Computed values

1. reaction SiHF2-SiH3 + NH2O⁻ (Si-Si cleavage, aqueous, Si cluster model), microsolvated by 3 extra waters, 1 mol/L etchant, associative route: DLPNO-CCSD(T)/CBS//B3LYP-D4 plus ωB97M-V/SMD solvation (remark: this method missed its lab check) ΔG of the first intermediate (adduct) vs. separated reactants at 25 °C -60.3 kJ/mol, relative Gibbs energy of the adduct INT2 (25 °C, separated reactants as zero) -3.8 kJ/mol, ΔG(separated reactants → adduct IM3) at 25 °C -20.9 kJ/mol, Gibbs energy of the fourth transition state relative to the separated reactants (Si-Si breaks, 25 °C) -7.8 kJ/mol, relative Gibbs energy of intermediate 4 with respect to the separated reactants, with the bond broken and a new group attached to the center, at 25 °C -50.5 kJ/mol, Gibbs energy change from the isolated reactants to the fifth transition state (H transfer) at 25 °C -44.9 kJ/mol
2. attack of H3PO4(aq) that breaks the Si–N bond of Si(NH2)F2-N(SiH3)2 (a cluster representing silicon nitride), microsolvated by 3 extra waters, 1 mol/L etchant, associative route: ωB97M-V/SMD//B3LYP-D4 (remark: this method missed its lab check) ΔG of the first intermediate (adduct) vs. separated reactants at 25 °C 23.8 kJ/mol
3. the aqueous cleavage of the Si-N bond of Si(NHSiH3)2(OH)-NHSiH3 (a cluster model of silicon nitride) by H3PO4, 3 further explicit waters, etchant at 1 mol/L, associative path: r2SCAN-D4/SMD//B3LYP-D4 (remark: this method missed its lab check) ΔG of the first intermediate (adduct) vs. separated reactants at 25 °C 3.6 kJ/mol, relative Gibbs energy of the adduct INT2 (25 °C, separated reactants as zero) 1.9 kJ/mol, free energy of the second transition state (Si–N bond breaking) relative to the isolated reactants at 25 °C 5.4 kJ/mol